Calculated properties

Zn4SeS3 in P-43m, F on Se's site, an ordered alloy, with the pure elements as reservoirs / HSE06 hybrid DFT (remark: not checked against measurements) / defect formation energy with E<sub>F</sub> halfway between the VBM and CBM: -1.21 eV / ground-state defect charge for E<sub>F</sub> − E<sub>V</sub> = E<sub>g</sub>/2: 1 e / defect formation energy ΔH<sub>D</sub>,q (q = +1, E<sub>F</sub> = E<sub>V</sub>): -2.73 eV / defect formation energy ΔH<sub>D</sub>,q (q = -1, E<sub>F</sub> = E<sub>V</sub>): 2.14 eV
clean GaN(10-10) surface, F atom (bonded to C; F-C 1.37 Å; one of 4 alike) of intact adsorbed hexafluorobutadiene, at a coverage of 1.01/nm² / r2SCAN+rVV10 / vertical offset Δz from the highest non-H atom of the pre-adsorption surface: 1.9 Å
WSi2 in I4/mmm, free-standing 1.14 nm thick (110) film, 5 atomic layers, with 5.6 F atoms/nm² adsorbed in an ordered layer on the top face / PBEsol on rescaled r2SCAN geometries (remark: functionals differ widely on its moments) / density of states at the Fermi energy per conductor atom: 0.608 states/(eV atom)
H interstitial near the m-ZrO<sub>2</sub>(001)/a-SiO<sub>2</sub> interface, on the a-SiO<sub>2</sub> side, 0.4 Å from interface 1, bonds: 1 O at charge +1, 2 Zr at charge -1 / r2SCAN meta-GGA (remark: one site in one model; shallow levels aren't counted; its depth differs with its charge) / most stable charge state for E<sub>F</sub> at the valence band maximum of monoclinic ZrO<sub>2</sub>: 1 e / most stable charge state with the Fermi level at the conduction-band minimum of monoclinic ZrO<sub>2</sub>: -1 e
an extra Zr atom in amorphous Hf41Si11N48, relaxed from the largest voids, mean over sites / PBEsol on r2SCAN geometries (remark: the same calculation in r2SCAN missed its lab check; a learned potential made the glass; some hops end in hardly any well; single hops understate the barrier to diffusion) / activation energy of the lowest-barrier elementary jump: 1.31 eV / solution energy at the transition state of the lowest-barrier hop (bulk Zr reference): 0.78 eV
thermal ALD of CuAl on Al/Cu-terminated η2-CuAl(001) (axes b < c < a) from [CuI]3, then AlI3, then H2, doses: 10 Pa for 2 s then 100 Pa for 10 s then 100 Pa for 10 s, with 5 s purges / a mean-field microkinetic model on rev-vdW-DF2 (worse than guessing on published processes) (remark: this model missed its lab check; growth may be false or begin too cold, as the functionals may put it too far downhill; growth from the precursor alone may be false; by-products leave only because the model's crowding weakens their binding; unlimited, CVD-like growth from an endless supply of gas, off the film's composition; growth may be false, as a reactant would probably just condense) / net areal density of Al atoms added per cycle at 100 °C: 0.00 atoms/nm² / net areal density of Cu atoms added per cycle at 100 °C: 1.3 atoms/nm²
the gas-phase dissociative ionization e⁻ + TaCl3(OMe) → TaCl2(OMe)⁺ + Cl + 2 e⁻ / CCSD(T)//ωB97X-D3(BJ) (remark: not checked against measurements) / thermochemical threshold at 0 K: 11.08 eV
splitting of adsorbed Ta(CH<sub>3</sub>)<sub>3</sub>(NH<sub>2</sub>)Cl<sub>2</sub> into adsorbed Ta(CH<sub>3</sub>)<sub>3</sub>(NH)Cl<sub>2</sub> and one hydrogen adatom on the nitrogen-terminated (10-11) plane of epsilon-phase TaN / harmonic transition-state theory on optB88-vdW//rev-vdW-DF2 (remark: the same calculation in rev-vdW-DF2 missed its lab check on barriers; a bond is so stretched that an adsorbate may be little more than its pieces; a pose with a barely broken bond is lower) / log10 of the forward rate constant in s⁻¹ at 200 °C: -7.0 / log10 of the forward rate constant in s⁻¹ at 300 °C: -3.4 / log10 of the forward rate constant in s⁻¹ at 400 °C: -0.8